HSEsol run on polar orthorhombic hafnium dioxide in Pca2₁, (010) surface, film 10.0 angstroms in thickness finished: E_vac − E_CBM = 3.2 eV [measured: HfO2 (phase not stated): electron affinity = 2.7 eV]
PW91 run on gallium(III) phosphide, film, in (110) orientation,, thickness t ≈ 12 Å finished: E_vac − E_CBM = 4.0 eV
DFT (PBEsol) run on LaSi₂NbO₈ in I4̄m2, (100) surface, film 3.4 angstroms in thickness finished: E_vac − E_CBM = 5.4 eV
rev-vdW-DF2 run on PbSnO2 in Pmma, sheet, 2 layers finished: E_vac − E_CBM = 3.0 eV
DFT (PBEsol) run on monoclinic sodium hydroxide, (010) surface, film 5.1 angstroms in thickness finished: E_vac − E_CBM = 1.7 eV
DFT (r2SCAN) run on Hf4S4TeSe3, sheet finished: E_vac − E_CBM = 5.1 eV
DFT (PBE) run on ordered Cd₀.₅Hg₀.₅Se₀.₅Te₀.₅ in R3m, (112̄0) surface, film 4.6 angstroms in thickness finished: E_vac − E_CBM = 3.8 eV
DFT (PBEsol) run on Hf2ZrSe6, sheet finished: E_vac − E_CBM = 5.1 eV
DFT (PBE) run on arsenic(III) selenide, neutral As vacancy in a sheet, 30-site supercell (remark: doubtful) finished: E_vac − E_CBM = 4.5 eV
HSE06@PBE run on wurtzite MgTe in P63mc, (10-10) surface, 11.9 Å film finished: E_vac − E_CBM = 3.1 eV
DFT (PBEsol) run on wurtzite AlN in P63mc, (10-10) surface, 16.3 Å film finished: E_vac − E_CBM = 3.0 eV [measured: AlN (P63mc): electron affinity = 1.9 eV]
HSEsol run on ordered HgSe₀.₅Te₀.₅ in P3m1, (112̄0) surface, film 6.6 angstroms in thickness finished: E_vac − E_CBM = 4.0 eV
PBE+D3(BJ) run on Hg2SSe in P3m1, (11-20) surface, 8.5 Å film finished: E_vac − E_CBM = 4.6 eV
DFT (PBE) run on zinc telluride in P6₄22, (101̄0) surface, film 9.9 angstroms in thickness finished: E_vac − E_CBM = 3.8 eV [measured: ZnTe (F-43m): electron affinity = 3.5 eV (300 K)]
DFT (PBEsol) run on VCoCr₂Cl₁₂ (vanadium cobalt chromium chloride), two-dimensional structure finished: E_vac − E_CBM = 5.7 eV
DFT (LDA) run on Hg₂ZnSeTe₂ in I4̄m2, (100) surface, film 9.0 angstroms in thickness finished: E_vac − E_CBM = 4.5 eV
HSE06@PBE run on orthorhombic tridymite (silicon dioxide) in C222₁, (110) surface, film 4.4 angstroms in thickness finished: E_vac − E_CBM = 2.4 eV [measured: SiO2 (amorphous): electron affinity = 0.9 eV (298 K)]
DFT (PBE) run on Mo₃TlTe₃ (molybdenum thallium telluride) in P6₃/m, (0001) surface, film 9.2 angstroms in thickness finished: E_vac − E_CBM = 4.3 eV
HSE06@PBE run on Sb₂SeTe₂ in R3m, two-dimensional structure, 1L (remark: doubtful) finished: E_vac − E_CBM = 4.3 eV
PBE+D3(BJ) run on Bi₂Sb₄Te₉, neutral Te vacancy (site 8 of 9) in a sheet, 30-site supercell finished: E_vac − E_CBM = 4.3 eV
PBE+D3 run on α-quartz beryllium fluoride, (0001) surface, film 7.0 angstroms in thickness finished: E_vac − E_CBM = 2.5 eV
DFT (PBEsol) run on brookite (titania), (010) surface, film 4.6 angstroms in thickness finished: E_vac − E_CBM = 4.8 eV [measured: TiO2 (phase not stated): electron affinity = 4.1 eV (from conduction band minimum versus vacuum)]
DFT (PBEsol) run on ordered ZnS₀.₈Te₀.₂ in I4̄m2, (100) surface, film 3.9 angstroms in thickness (remark: doubtful: the cells may differ in a second way, such as a distortion that only some of them made, so their differences needn't come from the stated change) finished: E_vac − E_CBM = 3.2 eV
DFT (PBEsol) run on CdSnO3 in C2/m, (001) surface, 21.6 Å film finished: E_vac − E_CBM = 6.6 eV
DFT (r2SCAN) run on wurtzite HgTe in P63mc, (10-10) surface, 15.9 Å film finished: E_vac − E_CBM = 4.7 eV [measured: HgTe (F-43m): electron affinity = 5.5 eV]
DFT (PBEsol) run on Pb₃SeTe₂ in P3̄m1, (101̄0) surface, film 11.6 angstroms in thickness finished: E_vac − E_CBM = 4.2 eV
DFT (PBEsol) run on indium sesquioxide in C2/m, (001) surface, film 6.6 angstroms in thickness finished: E_vac − E_CBM = 5.8 eV [measured: In2O3 (Ia-3): electron affinity = 4.5 eV]
HSE06@PBE run on rubidium bromide in Pm3̄m, (110) surface, film 16.8 angstroms in thickness finished: E_vac − E_CBM = 1.1 eV
DFT (PBE) run on copper aluminum telluride in R3̄m, (112̄0) surface, film 8.0 angstroms in thickness finished: E_vac − E_CBM = 3.4 eV
DFT (r2SCAN) run on ordered Sn₀.₅Ge₀.₅ in F4̄3m, (110) surface, H-terminated 10.8 Å slab finished: E_vac − E_CBM = 3.8 eV
HSE06@PBE run on tetrarooseveltite (bismuth(III) arsenate), (001) surface, film 5.9 angstroms in thickness finished: E_vac − E_CBM = 4.4 eV
DFT (PBE) run on double perovskite MgLa₂TiO₆, (010) surface, film 5.6 angstroms in thickness finished: E_vac − E_CBM = 1.9 eV